First-principles data

Q: What does DFT-r2SCAN give for an O atom (bonded to 4 In; 2.72 Å from the defect) at an O vacancy holding one H (charge -1; as H on metal; the missing O was bonded to 3 In; nearest metals In at 2.0 Å, In at 2.6 Å, In at 2.9 Å, Zn at 3.1 Å and In at 3.6 Å) in a-InGaZnO<sub>4</sub> at a low density of 4.75 g/cm³ (remark: not checked against measurements; a learned potential made the glass; metals trap two of the electrons, and in HSE06 such forms are almost never as stable as charge +1; without the cell's charged background, about 0.2 eV higher per unit of positive charge; with the core hole its sign may differ)?
A: The initial-state O 1s binding energy relative to the average for oxygen in the defect-free film is 0.51 eV and the initial-state chemical shift of the O 1s XPS binding energy from the same atom's defect-free value is 0.40 eV.

Q: What does r2SCAN+rVV10 give for bis(cyclopentadienyl)ruthenium adsorbed on amorphous SiO<sub>2</sub> surface bearing 4.1 OH groups per nm² (1.45 nm² cell) (remark: not checked against measurements; one patch of a glass that a learned potential made; the slab has a lower form)?
A: The molecular E<sub>ads</sub>, negative for exothermic adsorption is -1.04 eV.